DFT results

| Crystal | Symmetry | Case | measured | Functional | Remark | Result |
|---|---|---|---|---|---|---|
| SiSn | I-4m2 | - | - | WC | - | density of states within about 0.2 eV of the Fermi level 0.408 states/eV per atom; mean Fermi velocity 12.52 10⁵ m/s |
| Y2ScGaN4 | R-3m | - | - | MACE-MPA-0 (machine-learned potential) | - | shear modulus (Hill average) 87.01 GPa; Young's modulus (Hill average) 223.8 GPa; elastic constant C11 309.3 GPa; elastic constant C12 120.7 GPa; elastic constant C13 89.34 GPa; elastic constant C33 354.5 GPa |
| BaCa2Ti3O9 | Cmmm | +0.5% biaxial strain in the (100) plane | - | DFT-PBEsol | - | longest distance from Ti to its first shell of neighbours 1.962 Å; strain normal to the (100) plane -0.338 % |
| trigonal Se | P3121 | - | highest zone-centre phonon 237 cm⁻¹ (trigonal, A1 mode, Raman scattering) | LAK | without LO-TO splitting | highest zone-center phonon frequency 257 cm-1 |
| ScGe2SbS5 | P3m1 | - | - | DFT (LDA) | - | formation energy -0.86 eV/atom |
| GeSi2N4 | Pm | -0.75% biaxial strain in the (100) plane | - | DFT-PBEsol | - | mean electron effective mass 0.40 m_e |
| VO2 | I41/amd | - | - | DFT-PBE | - | density of states within about 0.2 eV of the Fermi level 0.671 states/eV per atom; spin polarisation near the Fermi level 98.94 %; largest spin moment on one atom 1.081 μB |
| Ga2In2SSe3 | R3m, #160 | +1.6% (0001) biaxial strain, out-of-plane dimension fixed | - | PET-OMAD-S+D3(BJ) (machine-learned potential) | - | energy relative to the unstrained cell 4.229 meV/atom; mean in-plane stress, positive in tension 1.658 GPa |
| KS2Y | R-3m, #166 | in the unit cell of KBiS2 | - | MACE-MPA-0+D3(BJ) (machine-learned potential) | - | elastic constant C44 24.12 GPa; Poisson's ratio (Hill average) 0.205; longitudinal speed of sound in a polycrystal 4.836 km/s; transverse speed of sound in a polycrystal 2.947 km/s; elastic Debye temperature 324.5 K |
| zinc-blende CHf | F-43m, #216 | +2.4% axial strain along [111] at fixed cross-section | - | PBE0@PBE | doubtful: the step to a band edge, which was taken from another method's bands, may not hold here | calculated smallest direct gap 1.568 eV |
| GeSi2 | P3m1 | -1% uniaxial strain along [0001] | - | r2SCANh | - | calculated smallest direct gap 1.857 eV |
| AgEu2Ga10Si2 | P4/nbm, #125 | - | - | PBE+U | - | formation energy -0.23 eV/atom |
| ZnGeCl6 | - | sheet | - | DFT-PBE | - | lowest optical phonon at the zone centre (negative if imaginary) 61.13 cm⁻¹ |
| BrCl2PY2 | Pmmm, #47 | - | - | DFT-PBEsol | - | volume 26.9 Å³/atom |
| CrN3Sr3 | P6_3/m, #176 | - | - | vdW-DF-cx | - | volume 19.0 Å³/atom |
| AgF6MnNa2 | Fm-3m, #225 | - | - | DFT-PBEsol | - | density of states within about 0.2 eV of the Fermi level 0.183 states/eV per atom; spin polarisation near the Fermi level 100 %; largest spin moment on one atom 3.766 μB |
| GaBP2 | P3m1 | +1% biaxial strain in the (0001) plane, other dimensions held | - | PBE+D3 | - | calculated smallest direct gap 0.943 eV |
| Ag2F14NiV2 | C2/m, #12 | - | - | DFT-r2SCAN | - | largest spin moment on one atom 1.760 μB |
| CuInO8W2 | C2/c, #15 | -2.4% biaxial strain parallel to (100) | - | PET-OMAD-S (machine-learned potential) | - | energy relative to the unstrained cell 8.271 meV/atom; mean in-plane stress, positive in tension -4.931 GPa |
| O6SnSr2Zr | I4/m, #87 | +2.25% (001) biaxial strain, out-of-plane dimension fixed | - | DFT-PBEsol | doubtful | hole mass (harmonic mean over directions) 2.139 m_e |
| MoW | C2/m, #12 | under uniaxial strain of +0.5% in the [010] direction | - | DFT-PBEsol | - | density of states within about 0.2 eV of the Fermi level 0.542 states/eV per atom; energy relative to the unstrained cell 0.425 meV/atom; uniaxial stress, positive in tension 1.823 GPa |
| C5Si4Sn | R3m, #160 | - | - | DFT-PBEsol | - | formation energy 0.04 eV/atom |
| ZrTi2PdSi4 | Pm | -3% uniaxial strain along [010] | - | PET-MAD-S 1.6 (machine-learned potential) | - | volume 15.6 Å³/atom |
| O5SnW | Cm, #8 | at 2.5 GPa | - | DFT-PBEsol | - | mean electron effective mass 1.78 m_e |
| Ca5Cl2Br8 | P4/n | - | - | DFT-r2SCAN | - | formation energy -2.46 eV/atom |
| Sn3Si5 | P-43m | -2.4% uniaxial strain along [111] | - | MACE-MPA-0 (machine-learned potential) | without LO-TO splitting | highest zone-center phonon frequency 379 cm-1 |
| Al2CrFeGe2 | P-4m2, #115 | +3% (100) biaxial strain, out-of-plane dimension fixed | - | DFT-PBE | - | net magnetic moment 0.50 μB/atom |
| RbK5I6 | C2/m | - | - | MACE-MPA-0+D3(BJ) (machine-learned potential) | - | lowest optical phonon at the zone centre (negative if imaginary) 39.47 cm⁻¹ |
| Al2As2InSb | Imm2, #44 | - | - | GW (G0W0@PBEsol) | - | calculated band gap 1.18 eV |
| Y2BiO2 | I4/mmm | +0.75% biaxial strain in the (001) plane | - | DFT (LDA) | - | energy relative to the unstrained cell 1.336 meV/atom; mean in-plane stress, positive in tension 1.515 GPa |
| FLiNSb | R3m, #160 | - | - | DFT (LDA) | - | calculated band gap 1.34 eV |
| In2O | Pn-3m, #224 | - | - | MACE-MPA-0 (machine-learned potential) | - | formation energy -0.54 eV/atom |